Calculated properties

Task: estimate the OFR2 result for Ca substituting for In in rock-salt InSe in Fm-3m (1 in 16).
Answer: density of states within about 0.4 eV of the Fermi energy 0.422 states/eV per atom

Q: What does r2SCAN+SOC give for a neutral V$_{La}$ center (site 2 of 2) in AsGe$_5$La$_8$ in I$\bar{4}$ (calculated in a cell of 28 atoms)?
A: The density of states within about 0.4 eV of the Fermi energy is 0.502 states/eV per atom.

Task: estimate the HSE06 hybrid DFT result for a Lu$_{La}$ center in T′-phase lanthanum copper oxide (substituted fraction x = 1/10).
Answer: density of states within about 0.4 eV of the Fermi energy 0.093 states/eV per atom

Task: estimate the GAM result for AlGaSc$_6$ in Amm2.
Answer: density of states within about 0.4 eV of the Fermi energy 1.307 states/eV per atom

Q: What does HSE06 hybrid DFT give for La4InGa2 in R-3m?
A: The density of states within about 0.4 eV of the Fermi energy is 0.770 states/eV per atom.

Task: estimate the DFT (PBEsol) result for Sn substituting for Sb in In2Al2P3Sb in R3m (1 in 4).
Answer: density of states within about 0.4 eV of the Fermi energy 0.111 states/eV per atom

Task: estimate the HSE06 hybrid DFT result for a Pt$_{Pd}$ center in PdV$_7$ in I4/mmm (substituted fraction x = 1/4).
Answer: density of states within about 0.4 eV of the Fermi energy 0.634 states/eV per atom

Task: estimate the rev-vdW-DF2 result for Cu$_3$Ni$_3$Sn$_2$ in Pmmm.
Answer: density of states within about 0.4 eV of the Fermi energy 0.511 states/eV per atom

Q: What does r2SCAN+SOC give for a neutral Sn vacancy (4-fold site) in Ag6Sn5 in C2/m (33-atom cell)?
A: The density of states within about 0.4 eV of the Fermi energy is 0.343 states/eV per atom.

Q: What does HSE06 hybrid DFT give for a Sn$_{Ga}$ center in AuGaPd$_2$Sc$_4$ in R$\bar{3}$m (substituted fraction x = 1/4)?
A: The density of states within about 0.4 eV of the Fermi energy is 0.509 states/eV per atom.

Task: estimate the rMS-RPBEl result for an As$_{Si}$ center (site 3 of 4) in Ge$_5$Si$_2$Sn in P3m1 (25% As-doped).
Answer: density of states within about 0.4 eV of the Fermi energy 0.176 states/eV per atom

Task: estimate the r2SCAN meta-GGA result for a neutral V$_{I}$ center in Br$_4$Cs$_2$I$_2$Tc in I4/mmm (calculated in a cell of 36 atoms) (remark: doubtful: a missing or small moment may come from starting with too little spin, or none).
Answer: density of states within about 0.4 eV of the Fermi energy 0.872 states/eV per atom

Task: estimate the r2SCAN meta-GGA result for a neutral V$_{Ag}$ center (4-fold site) in Ag$_3$InLa$_2$Zn$_4$ in P$\bar{4}$m2 (calculated in a cell of 30 atoms).
Answer: density of states within about 0.4 eV of the Fermi energy 0.658 states/eV per atom

Task: estimate the DFT-LDA result for a Se$_{Te}$ center in nickel monotelluride in R3m (substituted fraction x = 1/15).
Answer: density of states within about 0.4 eV of the Fermi energy 0.581 states/eV per atom

Task: estimate the r2SCAN meta-GGA result for a Mn$_{Co}$ center in Co$_8$RhS$_8$ in I4/mmm (substituted fraction x = 1/16) (remark: doubtful: the cells may be in different spin or electronic states, so their differences needn't come from the stated change).
Answer: density of states within about 0.4 eV of the Fermi energy 0.429 states/eV per atom

Task: estimate the BEEF-vdW result for a Ti$_{Ta}$ center (next to 5 Si, 2 Ta and 8 V) in NbSi$_6$Ta$_3$V$_6$ in Amm2 (substituted fraction x = 1/6).
Answer: density of states within about 0.4 eV of the Fermi energy 0.687 states/eV per atom

Task: estimate the HISS result for a neutral V$_{Ag}$ center (next to 2 Ag, 6 Ca and 1 Sr) in Ag$_2$CaSr in Pmma (calculated in a cell of 32 atoms).
Answer: density of states within about 0.4 eV of the Fermi energy 0.486 states/eV per atom

Q: What does TPSS give for BiPt$_2$SbSe$_2$ in Pm (remark: doubtful: the average over energy may be far from the value at the Fermi level itself, and can even change the other way)?
A: The density of states within about 0.4 eV of the Fermi energy is 0.446 states/eV per atom.

Task: estimate the DFT (PBEsol) result for an In$_{Cu}$ center in L10 AuCu in P4/mmm (substituted fraction x = 1/16) (remark: doubtful: it relaxed to a cell whose proportions differ from the given one's by over 8%).
Answer: density of states within about 0.4 eV of the Fermi energy 0.304 states/eV per atom

Task: estimate the optB88-vdW result for GeNbPt in Pnma.
Answer: density of states within about 0.4 eV of the Fermi energy 0.613 states/eV per atom

Task: estimate the HISS result for Al$_5$Ti in Cmmm.
Answer: density of states within about 0.4 eV of the Fermi energy 0.470 states/eV per atom

Task: estimate the r2SCAN meta-GGA result for N$_9$Ta$_8$V in R3m (dopants far apart).
Answer: density of states within about 0.4 eV of the Fermi energy 0.050 states/eV per atom

Task: estimate the HSE06 hybrid DFT result for a N$_{O}$ center (site 3 of 3) in LiO$_6$Pb$_2$Ru in P2$_1$/c (substituted fraction x = 1/24).
Answer: density of states within about 0.4 eV of the Fermi energy 0.105 states/eV per atom, spin polarization near E$_F$ -30.24 %, total spin moment m$_s$ of the cell 6.175 μ_B and largest atomic spin magnetic moment 1.554 μ_B

Task: estimate the HSE06 hybrid DFT result for a neutral V$_{C}$ center (site 7 of 7) in C$_7$Hf$_3$Nb$_3$Ta in Cm (calculated in a cell of 42 atoms).
Answer: density of states within about 0.4 eV of the Fermi energy 0.215 states/eV per atom

Task: estimate the r2SCAN+SOC result for a Zn$_{Al}$ center in AlCa$_2$Rh$_3$ in R$\bar{3}$m (substituted fraction x = 1/4).
Answer: density of states within about 0.4 eV of the Fermi energy 0.641 states/eV per atom

Task: estimate the HSE06 hybrid DFT result for a neutral B$_{Ir}$ center in B$_4$HfIr$_3$ in P6$_3$/m (calculated in a cell of 32 atoms).
Answer: density of states within about 0.4 eV of the Fermi energy 0.172 states/eV per atom

Q: What does HSE06 hybrid DFT give for a neutral Rh vacancy in Fe4Rh4Ni5 in P-1 (26-atom cell)?
A: The density of states within about 0.4 eV of the Fermi energy is 0.322 states/eV per atom, the spin polarization near E$_F$ is -32.79 %, the total spin moment m$_s$ of the cell is 40.8 μ_B and the largest atomic spin magnetic moment is 3.496 μ_B.

Q: What does LAK give for a neutral V$_{Ag}$ center in Ag$_2$Ca$_3$Pd in P4/mmm (calculated in a cell of 24 atoms)?
A: The density of states within about 0.4 eV of the Fermi energy is 0.540 states/eV per atom.

Q: What does DFT (PBEsol) give for CSc$_5$Se$_4$ in I4/m?
A: The density of states within about 0.4 eV of the Fermi energy is 0.462 states/eV per atom.

Q: What does vdW-DF3-opt1 give for Ti5Co6Ni in Immm?
A: The density of states within about 0.4 eV of the Fermi energy is 0.812 states/eV per atom.

Task: estimate the MVS result for Al$_3$Pt$_2$ in P$\bar{3}$m1.
Answer: density of states within about 0.4 eV of the Fermi energy 0.180 states/eV per atom

Task: estimate the DFT-LDA result for IrRu$_3$ in P3m1 (remark: doubtful: the k-mesh, or the interpolation on it, may be too coarse).
Answer: density of states within about 0.4 eV of the Fermi energy 0.832 states/eV per atom